First-principles data

Compound  System  Method  Product-state bond length of the newly formed P–Ga bond [Å]  Product-state bond length of the newly formed H–N bond [Å]
GaN(10-10) surface without adsorbates  reaction PH3(g) → PH2* + H* (dissociative adsorption; PH2 goes to the Ga atom and H to the N atom) at two top atoms that face each other across a trough (bare Ga and bare N), 1.32 nm² surface cell  r²SCAN+rVV10  2.35  1.03